Within HSE06 on r2SCAN geometries, GaAs (F-43m) with Sb on 3.12% of the As sites (6.9×10²⁰ cm⁻³) (periodic array of neutral dopants, at the undoped r2SCAN lattice, no spin-orbit coupling) (remark: not checked against measurements) is found to have a change in VBM energy due to doping, with the host atom cores as reference of 0.043 eV, a VBM spectral weight of 98 %, a projection of the VBM state onto Sb of 5.9 %, a change in CBM energy due to doping, with the host atom cores as reference of 0.032 eV, a fraction of spectral weight preserved at the conduction band edge of 94 % and a proportion of the CBM wavefunction residing on Sb of 0.6 %.
GaSb (F-43m) at a substitutional Pb doping level of 5.5×10²⁰ cm⁻³ (Ga-site dopant fraction x = 3.12%) (ordered doping with neutral centers, lattice parameters constrained to undoped r2SCAN+rVV10 values, excluding spin-orbit coupling) was studied in LAK on r2SCAN geometries (remark: not checked against measurements; its carriers are neither clearly free nor bound), where its change in VBM energy due to doping, with the host atom cores as reference equals -0.006 eV, its VBM spectral weight equals 99 %, its projection of the VBM state onto Pb equals 1.1 %, its exchange splitting of the valence band maximum (minority minus majority spin) equals 0.007 eV, its change in CBM energy due to doping, with the host atom cores as reference equals -0.069 eV and its fraction of spectral weight preserved at the conduction band edge equals 98 %.
Within LAK on r2SCAN geometries, MgZnO2 (Pmc21) with Ta on 6.25% of the Mg sites (1.3×10²¹ cm⁻³) (ordered alloy, periodic array of neutral dopants, at the undoped r2SCAN lattice, site symmetry 1, no spin-orbit coupling) (remark: not checked against measurements; another form is close in energy, and other methods may prefer it) is found to have a change in VBM energy due to doping, with the host atom cores as reference of -0.045 eV, a VBM spectral weight of 80 %, a projection of the VBM state onto Ta of 0.5 %, a change in CBM energy due to doping, with the host atom cores as reference of 0.489 eV, a fraction of spectral weight preserved at the conduction band edge of 52 % and a proportion of the CBM wavefunction residing on Ta of 28 %.
Within LAK on r2SCAN geometries, GaAs (F-43m) at a substitutional Ca doping level of 3.4×10²⁰ cm⁻³ (Ga-site dopant fraction x = 1.56%) (periodically repeated neutral dopants, lattice constants fixed at the undoped r2SCAN values, no SOC) (remark: not checked against measurements) is found to have a change in VBM energy due to doping, with the host atom cores as reference of 0.048 eV, a VBM spectral weight of 89 %, a projection of the VBM state onto Ca of 2.2 %, a change in CBM energy due to doping, with the host atom cores as reference of 0.021 eV, a fraction of spectral weight preserved at the conduction band edge of 94 % and a proportion of the CBM wavefunction residing on Ca of 0.0 %.
C-doped BP (F-43m, 6.25% of B sites substituted, 2.7×10²¹ cm⁻³) (periodically repeated neutral dopants, lattice constants fixed at the undoped r2SCAN values, no SOC) was studied in LAK on r2SCAN geometries (remark: not checked against measurements), where its change in VBM energy due to doping, with the host atom cores as reference equals -0.148 eV, its VBM spectral weight equals 97 %, its projection of the VBM state onto C equals 2.2 %, its change in CBM energy due to doping, with the host atom cores as reference equals -0.233 eV, its fraction of spectral weight preserved at the conduction band edge equals 89 % and its proportion of the CBM wavefunction residing on C equals 6.7 %.
ZnO (P63mc) with Mn on 1.39% of the Zn sites (5.9×10²⁰ cm⁻³) (periodic array of neutral dopants, at the undoped r2SCAN lattice, no spin-orbit coupling) was studied in DFT-r2SCAN (remark: not checked against measurements), where its change in VBM energy due to doping, with the host atom cores as reference equals -0.031 eV, its VBM spectral weight equals 90 %, its projection of the VBM state onto Mn equals 0.9 %, its exchange splitting of the valence band maximum (minority minus majority spin) equals 0.029 eV, its change in CBM energy due to doping, with the host atom cores as reference equals 0.016 eV and its fraction of spectral weight preserved at the conduction band edge equals 100 %.
Within TASK on r2SCAN geometries, Zn2SnO4 (P4122), with 25% of Sn replaced by Ti (3.1 × 10^21 cm^-3) (periodically repeated neutral dopants, lattice constants fixed at the undoped r2SCAN values, no SOC) (remark: not checked against measurements) is found to have a change in VBM energy due to doping, with the host atom cores as reference of 0.003 eV, a VBM spectral weight of 96 %, a projection of the VBM state onto Ti of 0.3 %, a change in CBM energy due to doping, with the host atom cores as reference of 0.343 eV, a fraction of spectral weight preserved at the conduction band edge of 90 % and a proportion of the CBM wavefunction residing on Ti of 1.9 %.
2H-MoS2 (P63/mmc) with As on 1.56% of the S sites (5.8×10²⁰ cm⁻³) (bulk layered crystal, periodic array of neutral dopants, at the undoped r2SCAN+rVV10 lattice, no spin-orbit coupling) was studied in HSE06 on r2SCAN+rVV10 geometries (remark: not checked against measurements), where its change in VBM energy due to doping, with the host atom cores as reference equals 0.117 eV, its VBM spectral weight equals 97 %, its projection of the VBM state onto As equals 1.7 %, its change in CBM energy due to doping, with the host atom cores as reference equals 0.015 eV, its fraction of spectral weight preserved at the conduction band edge equals 98 % and its proportion of the CBM wavefunction residing on As equals 0.2 %.